Task: estimate the DFT-r2SCAN result for Nd2Co2SiC in Immm, No. 71.
Answer: enthalpy of formation -0.44 eV per atom

Q: What does DFT-r2SCAN give for MnPtAu2 in P4/mmm, No. 123?
A: The hyperbolic window width is 0.00 eV and the avg. Im ε_inter for λ from 800 to 2500 nm is 43.

Q: What does r2SCAN+rVV10 give for C12H16N4Na in C2/c, No. 15?
A: The average Bader volume of Na is 9.2 Å^3, the average Bader volume of C is 10.0 Å^3, the average Bader volume of N is 15.6 Å^3 and the average Bader volume of H is 6.3 Å^3.

Q: What does DFT-r2SCAN give for YbPtGa in Pnma, No. 62?
A: The Ga 4s orbital occupancy per atom is 1.1, the DOS-weighted average of E − EF over occupied Ga 4s states is -6.78 eV, the Ga 4p orbital occupancy per atom is 2.1 and the DOS-weighted average of E − EF over occupied Ga 4p states is -3.13 eV.

Task: estimate the DFT-r2SCAN result for ScZr2Ag in P4mm, No. 99.
Answer: single-crystal elastic constant C11 149 GPa, single-crystal elastic constant C12 36.8 GPa, single-crystal elastic constant C13 74.3 GPa, single-crystal elastic constant C33 116 GPa, single-crystal elastic constant C44 58.5 GPa and single-crystal elastic constant C66 26.9 GPa

Q: What does DFT-r2SCAN give for ordered Sr0.5Ca0.5PtGa in P-3m1, No. 164?
A: The enthalpy of formation is -0.92 eV per atom.

Task: estimate the DFT-r2SCAN result for Na3AgS2 in Ibam, No. 72.
Answer: density-of-states mass of conduction electrons 0.42 mₑ, Nc at room temperature 6.8e+18 per cm³, energy difference between the first and second conduction bands 0.72 eV, hole effective mass mh* 1.6 mₑ, effective hole mass for density of states calculations 2.7 mₑ and VB effective density of states at room temperature 1.1e+20 per cm³

Task: estimate the DFT-r2SCAN result for YAg2Ga in P63/mmc, No. 194.
Answer: Y 4d orbital occupancy per atom 2.1, DOS-weighted average of E − EF over occupied Y 4d states -2.38 eV, Ag 4d orbital occupancy per atom 9.7, DOS-weighted average of E − EF over occupied Ag 4d states -5.41 eV, Ga 4s orbital occupancy per atom 1.3 and DOS-weighted average of E − EF over occupied Ga 4s states -6.58 eV

Q: What does r2SCAN+rVV10 give for TmTe2 in P4/nmm?
A: The NN Te–Te separation is 3.11 Å and the shortest Tm–Te bond length is 3.11 Å.

Task: estimate the DFT-r2SCAN result for MgCd2O3 in Cc, No. 9.
Answer: single-crystal elastic constant C11 160 GPa, single-crystal elastic constant C12 96.9 GPa, single-crystal elastic constant C13 80.2 GPa, single-crystal elastic constant C22 163 GPa, single-crystal elastic constant C23 84.5 GPa and single-crystal elastic constant C33 164 GPa

Q: What does r2SCAN+rVV10 give for Tl3CdPu2S6 in C2/m?
A: The shortest Pu–S bond length is 2.73 Å, the shortest Cd–S bond length is 2.74 Å and the shortest Tl–S bond length is 3.19 Å.

Task: estimate the DFT-r2SCAN result for MgIrGa in I4mm, No. 107.
Answer: imaginary part of the interband dielectric function at 3 eV 25 and imaginary part of the interband dielectric function at 5 eV 13